[r2SCAN+U] NaCeTiO4 in P4/nmm: effective hole mass parallel to the ab plane = 2.7 m_e
[r2SCAN shifted to the HSE06 gap] Y4AlSbS9 in Aea2: long-wavelength refractive index = 2.60, ε_∞ = 6.74, n(589 nm) = 2.77, Δn(λ → ∞) = 0.118, birefringence at a wavelength of 589 nm = 0.155, Abbe number V_d = 12
[r2SCAN+rVV10] TiMoTe3F in P3m1: J_s = 0.086 T
[r2SCAN] Mg4NiPt2 in R-3m: plasma energy = 4.88 eV, rms electron group velocity at E_F = 6.52 ×10⁵ m/s, figure of merit ρ_0λ = 14.1 ×10⁻¹⁶ Ω m², plasma frequency along the direction where it is lowest = 4.38 eV, maximum Drude plasma frequency = 5.12 eV, electrical resistivity times electron mean free path (ρ·λ) for transport along the best axis = 13.0 ×10⁻¹⁶ Ω m²
[r2SCAN] Ge(PO4)(OH) in P21/c: magnitude of C_Q(H) = 0.249 MHz, max. NQR freq. (H) = 0.196 MHz, V_zz(P) = 1.01 ×10²¹ V/m², electric field gradient asymmetry η at the phosphorus nucleus = 0.55
[r2SCAN+rVV10] Ag2CdIBr3 in P1: effective mass of electrons = 0.28 m_e
[r2SCAN+rVV10] Cs3Rb2InI6 in C2/m: ⟨q_Bader⟩(Cs) = 0.81 e, ⟨q_Bader⟩(Rb) = 0.82 e, ⟨q_Bader⟩(In) = 0.65 e, ⟨q_Bader⟩(I) = -0.79 e
[r2SCAN] Nb3Ru4Al in P4/mmm: average volume of niobium atoms by Bader partitioning = 13.0 Å³, average volume of ruthenium atoms by Bader partitioning = 19.2 Å³, average volume of aluminum atoms by Bader partitioning = 6.0 Å³